First-principles data

Task: estimate the r²SCAN+rVV10 result for SiF2 on the bare molybdenum (110) surface (molecularly adsorbed at 0.89 per nm²).
Answer: shortest Si_ads–Mo_surf bond distance 2.45 Å, shortest F_ads–Mo_surf bond distance 2.40 Å and largest change in silicon-fluorine bond length on adsorption 0.077 Å

Q: What does rev-vdW-DF2//r²SCAN+rVV10 give for the etch step (*Si)2(*SiF)SnF + HF(g) → (*Si)(*SiF)SnF2 + *SiH (HF breaking the Sn-Si back bond; Sn in place of the reacting Si atom) on Si(100)-(2×1), with one F on each dimer atom (1.18 nm² cell) (remark: r2SCAN+rVV10 missed its lab check on barriers)?
A: The barrier height ΔE‡ above the adsorbed pre-reaction complex is 1.57 eV, the saddle-point energy relative to the separated-reactant asymptote is 0.97 eV and the ΔE‡_rev is 0.88 eV.

Task: estimate the PBEsol on r²SCAN geometries result for Y substituting for Pt at an intrinsic stacking fault (ISF) on (111) in Pt (platinum) (No. 225) (remark: not checked against measurements).
Answer: E_seg at the site nearest the fault plane, negative for binding -0.258 eV

Q: What does transition-state theory on rev-vdW-DF2//r²SCAN+rVV10 give for the reaction N-H* + RuO4 → N-RuO3(OH)* on AlN(0001), with NH2 on three in four of the top Al atoms and NH3 on the rest (1.00 nm² cell, gas at 10 Pa) (remark: this method missed its lab check on sticking probabilities; the polar slab has an unscreened field)?
A: The Arrhenius activation energy of the reaction from the adsorbed state at 250 °C is 1.98 eV, the log10 of the rate constant from the adsorbed state in s⁻¹ at 250 °C is -7.2, the base-10 logarithm of the reverse rate coefficient in s⁻¹ at 250 °C is 8.1 and the base-10 logarithm of the per-site forward rate in s⁻¹ at 250 °C, assuming no reverse reaction is -15.3.

Task: estimate the RPBE on rescaled rev-vdW-DF2 geometries result for near-surface H diffusion into the Si-terminated CoSi2(111) slab (H coverage 2.0 atoms/nm², from the most stable surface site to the most stable subsurface site up to 2.58 Å deep) (remark: not checked against measurements; the thin clean slab is slightly more stable with its upper planes slid).
Answer: overall barrier height excluding zero-point energy 1.29 eV

Q: What does LC-ωPBE-D3(BJ)/SMD//B3LYP-D4 with no outer waters give for the aqueous conversion of [YF2(OH)(H2O)4] (capped octahedral, singlet) to [YF2(OH)(H2O)3] (octahedral, singlet) (equation balanced using liquid H2O) (remark: not checked against measurements)?
A: The standard ΔG at 25 °C is -17.9 kJ/mol.

Task: estimate the rev-vdW-DF2 result for NH3 adsorbed on Si-terminated C54-TiSi2(111) (remark: this method missed its lab check).
Answer: adsorption energy, with more negative values meaning stronger binding -0.69 eV

Task: estimate the HSE06 on r²SCAN+rVV10 geometries result for zinc- and hafnium-codoped wurtzite AlN, with 4.17% and 4.17% of cation sites occupied, respectively (σ = 0, Al44Zn2Hf2N48 SQS (one configuration), lowest path found for P reversal of 48 f.u., no constraint on the path).
Answer: calculated band gap (at the transition state) 4.44 eV

Task: estimate the r²SCAN+rVV10 result for monoclinic HfO2, space group P21/c, doped with chromium (12.5% of cation sites) and containing 3.12% compensating oxygen vacancies (no applied stress, one SQS realization with cell contents Hf28Cr4O62) (remark: not checked against measurements).
Answer: bulk modulus (Voigt–Reuss–Hill average) 208 GPa and Hill-averaged shear modulus 97 GPa

Task: estimate the PBEsol + Landauer transport result for the boundary in a bicrystal of WC-type MoP twinned on (50-52) (remark: the same calculation in r2SCAN missed its lab check on pure metals' clean boundaries; a lower structure may exist; may depend on the cell's size).
Answer: AR 2.71 fΩ m², 1 − T̄ (T̄ = mean electron transmission probability) 63.6 % and Landauer G/A 0.2342 ×10¹⁵ S/m²

Q: What does PBEsol + Landauer transport give for the asymmetric 46.4° grain boundary (12 -11 5)/(16 -3 -5) (Σ29) in fcc Ir (remark: the same calculation in r2SCAN missed its lab check)?
A: The AR is 0.591 fΩ m², the R̄ (incident from (12 -11 5) grain) is 53.6 %, the R̄ (incident from (16 -3 -5) grain) is 55.2 % and the Landauer G/A is 0.9215 ×10¹⁵ S/m².

Q: What does ωB97M-V with measured sublimation enthalpies and rev-vdW-DF2's formation energy of the solid give for the reaction Ni(CO)4(g) + 2 SiH2I2(g) → NiSi2(s) + 4 CO(g) + 2 H2(g) + 2 I2(g), per Ni(CO)4 consumed (remark: this method missed its lab check)?
A: The ΔH_298K for the reaction is 2.33 eV.

Task: estimate the optB88-vdW//rev-vdW-DF2 result for the elementary step TaI5* → TaI4* + I* on the N-terminated (10-11) surface of ε-phase TaN (remark: the same calculation in rev-vdW-DF2 missed its lab check; it probably has a faster way to split; no saddle, as the path falls straight to the products; a reactant or product has no intact minimum; further bonds break past the saddle).
Answer: top of the proposed energy profile, with the gas-phase reactant as the zero of energy -5.15 eV

Q: What does optB88-vdW//rev-vdW-DF2 give for the reaction Al(N(CH3)2)3* + ScBr3* → Al(N(CH3)2)3Br* + ScBr2* on Al/Sc-terminated Al3Sc(111) (remark: the same calculation in rev-vdW-DF2 missed its lab check)?
A: The transition-state energy relative to the separately adsorbed reactants is 1.20 eV.

Q: What does PBE0-D3(BJ) on r²SCAN+rVV10 geometries give for the reaction Al-O + H2O → Al-OH + H-O of one molecule with one Al-O bond in Al3O3N (amorphous) (cleavage of one typical 1.79 Å bond between the attacked Al (bonded to 2 O, 2 N) and O (bonded to 3 Al, at 89° and 131° to the cleaved bond)) (remark: the same calculation in r2SCAN+rVV10 missed its lab check on reaction energies; a learned potential made the glass; other bonds change too; the search is unsure in glasses with a metal; the attacked bond doesn't fully break)?
A: The ΔE_r with respect to the isolated gas molecule and the empty glass host (exothermic if < 0) is 0.82 eV.

Task: estimate the rev-vdW-DF2 result for CH3C(CH2)NH* → CH3C(CH2)N* + H* on Ni/Si-terminated NiSi(111) (remark: this method missed its lab check).
Answer: forward activation barrier from the adsorbed reactant 1.42 eV